Computed values

- m-HfO2, defect pair of tin substituting for hafnium and titanium substituting for hafnium (Sn_Hf–Ti_Hf), charge -1, spin 1/2, about C1 symmetry, nucleus: O with 3 Hf at 2.11 to 2.22 Å and 1 Ti at 2.19 Å, 2.19 Å from the atom with the most spin: PBEsol on HSE06 geometries (remark: the sign means little, as η is near 1) ¹⁷O quadrupole coupling constant 0.67 MHz
- HfZrO4 (Pc, #7), defect pair of fluorine substituting for oxygen and magnesium substituting for hafnium (F_O–Mg_Hf), polar orthorhombic phase, Hf and Zr in alternate (001) planes, charge 0, spin 1/2, on the O site with 1 Hf and 2 Zr at a mean 2.11 Å, about C1 symmetry, nucleus: O with 2 Zr at 2.05 to 2.15 Å and 1 Hf at 2.13 Å, 2.78 Å from the atom with the most spin: r2SCAN on HSE06 geometries (remark: this charge is never the stable one) ¹⁷O quadrupole coupling constant 2.03 MHz, net unpaired spin inside the atomic Voronoi polyhedron 0.023 electrons
- theta-Al2O3, defect pair of magnesium substituting for aluminum and interstitial hydrogen (Mg_Al–H_i), charge +1, spin 1/2, on the Al site with 6 O at a mean 1.93 Å, about C1 symmetry, nucleus: O with 3 Al at 1.77 to 1.87 Å, 2.63 Å from the atom with the most spin: r2SCAN on HSE06 geometries (remark: HSE06, which gave the structure, may spread the hole too far) ¹⁷O quadrupole coupling constant 3.15 MHz, net unpaired spin inside the atomic Voronoi polyhedron 0.074 electrons
- monoclinic ZrO2 (P21/c, #14), niobium substituting for zirconium (Nb_Zr), charge -1, spin 1, about C1 symmetry, nucleus: O with 2 Zr at 2.01 to 2.09 Å and 1 Nb at 2.13 Å, 2.13 Å from the atom with the most spin: r2SCAN on HSE06 geometries ¹⁷O quadrupole coupling constant -1.34 MHz, net unpaired spin inside the atomic Voronoi polyhedron 0.068 electrons